DFT results

Hf2CSe (R3m) by PET-OMAD-S (machine-learned potential) => lowest optical phonon at the zone centre (negative if imaginary) 129.3 cm⁻¹
Al2InAs3 (Cmc21), (1 1 0) surface, thickness t = 12.3 Å by GGA-PBEsol => calculated smallest direct gap 1.549 eV
ilmenite-type ZnGeO3 (R-3), Au substituting for Ge, 1 in 8 by HSE06 hybrid DFT => lattice constant a 5.010 Å, lattice constant c 13.94 Å, mean distance from the doped site to its 6 nearest neighbours 2.061 Å, change in volume per atom 2.155 %
Al9Cu2Pt4 (P3m1), V_Pt^0 (site 3 of 4), simulation box of 45 atoms by rev-vdW-DF2 => density of states within about 0.4 eV of the Fermi level 0.219 states/eV per atom
NiNbHfGe2 (C2/m) by optB88-vdW => density of states within about 0.4 eV of the Fermi level 0.510 states/eV per atom
Nb3GaC (Cmcm) by SOGGA (remark: doubtful: it includes the strain energy of another functional's geometry) => formation energy -0.6 eV per atom
wurtzite aluminum arsenide (P63mc) by HSE06@PBE => calculated widest gap near the Fermi level 2.426 eV, calculated gap between filled and empty levels 2.426 eV [experiment: AlAs (zincblende, F-43m): band gap = 2.15 eV (300 K, indirect)]
AgMo6Se8 (R-3), V_Se^0 (next to 1 Ag and 3 Mo), simulation box of 30 atoms by GGA-PBEsol => density of states within about 0.4 eV of the Fermi level 0.624 states/eV per atom
Cs2GeF2Cl4 (I4/mmm) by DD-PBE0 => calculated widest gap near the Fermi level 6.743 eV, calculated gap between filled and empty levels 6.743 eV
V2La3N6 (I4/mmm), (1 0 1) surface, thickness t = 11.4 Å by r2SCAN meta-GGA => surface energy 1.3 J/m²
BiCuPd6 (P4/mmm), Sb_Bi, 1/4 substitution by r2SCAN meta-GGA => substitution energy -0.6 eV
Cs2PoAt6 (Fm-3m), (1 1 1) surface, thickness t = 20.7 Å by optB88-vdW => ionization potential 5.6 eV